Calculated properties

[r2SCAN] NiPSe (100) (P213), non-spin-polarized: work function φ = 5.1 eV
[HSE06] Cd2SF2 (P-3m1): theoretical min. direct gap = 2.24 eV
[HSE06] ordered In0.25Ga0.75N (Cm): atomic volume = 12 A^3/atom
[r2SCAN] Zr8O2N (P-3m1): K_0 = 128 GPa
[r²SCAN+rVV10] Ba3La13Bi12 (R3): atomic volume = 35 A^3/atom
[r2SCAN] Mg3In4Al3SnSbN12 (P1): mass density = 5.31 g/cm3, energy above the lowest-energy combination of other phases = 33 meV/atom, atomization energy per atom = 4.33 eV atom⁻¹
[r2SCAN] Mn2IrAu (P4/mmm): heat of formation = -0.4 eV atom⁻¹
[r²SCAN+U] Mn2Ti3SnO12 (P-421m): G-modulus = 117 GPa, E = 300 GPa
[r2SCAN] BaPbF6 (R-3): heat of formation = -3.0 eV atom⁻¹
[HSE06] CsInF3 (Fm-3m): theoretical bandgap energy = 3.9 eV
[r²SCAN+rVV10] K19InSn(CN2)11 (P1): heat of formation = -0.5 eV atom⁻¹
[DD-RSH-CAM with spin-orbit coupling] K2HgCdF6 (P21/c): theoretical difference between the lowest direct and fundamental band gaps (E_dir − E_g) in DD-RSH-CAM = 0.00 eV
[r2SCAN] Ba9Sn11O30 (P1): mass density = 7.12 g/cm3, energy above the lowest-energy combination of other phases = 27 meV/atom, atomization energy per atom = 5.15 eV atom⁻¹
[r2SCAN] NbSb2 (C2/m): mass density = 8.13 g/cm3, energy above the lowest-energy combination of other phases = -99 meV/atom, atomization energy per atom = 4.16 eV atom⁻¹, DOS at E_F = 0.12 per eV per atom; vs expt.: density 8.22 g/cm³ (monoclinic)
[r²SCAN0] Al16Hf7SiO40 (Pmm2): theoretical bandgap energy = 7.8 eV
[r2SCAN] CoNb8O9 (Pmmm): heat of formation = -2.1 eV atom⁻¹
[r2SCAN] Ba2SrLa2Al2O9 (I4/mmm): total magnetic moment per atom = 0.0 μB/atom
[r2SCAN] Sc2MoGaC2 (P63/mmc): heat of formation = -0.6 eV atom⁻¹
[r2SCAN] Ta2NiAl3 (R-3m): K_0 = 184 GPa
[r2SCAN] In8Ga16PN23 (11-1) (Pm): surface energy γ = 1.6 J m⁻²
[r²SCAN+U] Mo5O12 (R-3c): total magnetic moment per atom = 0.0 μB/atom
[r2SCAN] MnFe5Si4 (C2/m): heat of formation = -0.3 eV atom⁻¹
[r2SCAN] KZrO2 (R-3m): total magnetic moment per atom = 0.0 μB/atom
[HSEsol] Cd4In2Te7 (C2): atomic volume = 34 A^3/atom